Ru2Ni3CuAl6 [P4mm] | TM | D(E) averaged from about 0.4 eV below to about 0.4 eV above E_F: 0.424 states/eV per atom
Ba2SrGaO [P4/mmm] | hybrid DFT (HSE06) | D(E) averaged from about 0.4 eV below to about 0.4 eV above E_F: 0.499 states/eV per atom | polycrystalline shear modulus in the Voigt-Reuss-Hill approximation: 22.37 GPa | VRH Young's modulus: 55.32 GPa | elastic stiffness coefficient c11: 57.64 GPa | elastic stiffness coefficient c12: 11.68 GPa | elastic stiffness coefficient c13: 28.74 GPa
delta′-dititanium nitride | HISS | D(E) averaged from about 0.4 eV below to about 0.4 eV above E_F: 0.288 states/eV per atom
SnZr6Mg [P-6m2, hexagonal], Ta_Zr (site 1 of 2), 1 out of 18 | DFT (r2SCAN) | D(E) averaged from about 0.4 eV below to about 0.4 eV above E_F: 0.777 states/eV per atom
CuAg4 [I4/mmm, tetragonal], Cu_Ag^0 (next to 8 Ag and 4 Cu), 25 atoms per supercell | BEEF-vdW | D(E) averaged from about 0.4 eV below to about 0.4 eV above E_F: 0.278 states/eV per atom
ZnCa2SrN [P4/mmm, tetragonal] | BEEF-vdW | D(E) averaged from about 0.4 eV below to about 0.4 eV above E_F: 0.699 states/eV per atom
WMo2VSe8 [Pmm2] | r2SCAN+rVV10 | D(E) averaged from about 0.4 eV below to about 0.4 eV above E_F: 0.322 states/eV per atom
CuPdPtFe [I-4m2, tetragonal] | mBEEF | D(E) averaged from about 0.4 eV below to about 0.4 eV above E_F: 0.427 states/eV per atom | spin polarization ratio near the Fermi energy: -38.03 % | maximum local spin moment: 3.411 Bohr magnetons
1T-silicon ditelluride, Nb_Si, 1 out of 18 | HSE06+D3(BJ) (remark: doubtful) | D(E) averaged from about 0.4 eV below to about 0.4 eV above E_F: 0.308 states/eV per atom
VTi2Zr2C5 [R-3m, rhombohedral] | hybrid DFT (HSE06) | D(E) averaged from about 0.4 eV below to about 0.4 eV above E_F: 0.183 states/eV per atom
W12V13Ti2 [I4/mmm, tetragonal], near configuration | HISS | D(E) averaged from about 0.4 eV below to about 0.4 eV above E_F: 0.845 states/eV per atom
CuNiRhTa [I-4m2, tetragonal], Ru_Rh, Ru doping level: 12.5% | r2SCAN+SOC | D(E) averaged from about 0.4 eV below to about 0.4 eV above E_F: 0.452 states/eV per atom
Ba4Pd4LiAg3Zn4 [R3m] | AM05 | D(E) averaged from about 0.4 eV below to about 0.4 eV above E_F: 0.423 states/eV per atom | ΔH_mix relative to BaPdAgZn (R3m) and BaPdLiZn (R3m): -5.040 meV atom⁻¹
Hf6NO [R-3, rhombohedral] | OFR2 | D(E) averaged from about 0.4 eV below to about 0.4 eV above E_F: 0.524 states/eV per atom
ZrPd6Zn [P4/mmm], neutral Pd vacancy (site 2 of 2), 32-atom cell | DFT-PBEsol | D(E) averaged from about 0.4 eV below to about 0.4 eV above E_F: 0.604 states/eV per atom
Si3C [P-3m1, trigonal] | DFT (r2SCAN) | D(E) averaged from about 0.4 eV below to about 0.4 eV above E_F: 0.164 states/eV per atom
Pt2VSe4Te2 [C2/m, monoclinic], Va_Te^0, 27 atoms per supercell | optB88-vdW | D(E) averaged from about 0.4 eV below to about 0.4 eV above E_F: 0.555 states/eV per atom | spin polarization ratio near the Fermi energy: 45.45 % | total magnetization of the cell: 4.491 Bohr magnetons | maximum local spin moment: 1.826 Bohr magnetons
Ti5Ru6Zn [Immm], neutral Zn-on-Ti antisite (site 1 of 3), 24-atom cell | r2SCAN+SOC | D(E) averaged from about 0.4 eV below to about 0.4 eV above E_F: 0.539 states/eV per atom
Ga4V [Im-3m, cubic] | DFT (r2SCAN) | D(E) averaged from about 0.4 eV below to about 0.4 eV above E_F: 0.560 states/eV per atom | spin polarization ratio near the Fermi energy: -21.17 % | maximum local spin moment: 0.671 Bohr magnetons
dimagnesium plumbide [Fm-3m, cubic], Cu_Mg, 1 out of 16 | hybrid DFT (HSE06) | D(E) averaged from about 0.4 eV below to about 0.4 eV above E_F: 0.125 states/eV per atom
Y3LaTe4 [Cmmm, orthorhombic], Va_La^0, 32 atoms per supercell | DFT (r2SCAN) | D(E) averaged from about 0.4 eV below to about 0.4 eV above E_F: 0.549 states/eV per atom
Zr3MgN [Pmmm, orthorhombic], As_N, 1 out of 6 | DFT-PBEsol | D(E) averaged from about 0.4 eV below to about 0.4 eV above E_F: 0.722 states/eV per atom
Al3Pt2 [P-3m1, trigonal], Bi_Pt, 1 out of 12 | r2SCAN+SOC | D(E) averaged from about 0.4 eV below to about 0.4 eV above E_F: 0.220 states/eV per atom
Zn2CuRu [P4/mmm, tetragonal], Va_Cu^0, 32 atoms per supercell | vdW-DF-cx | D(E) averaged from about 0.4 eV below to about 0.4 eV above E_F: 0.422 states/eV per atom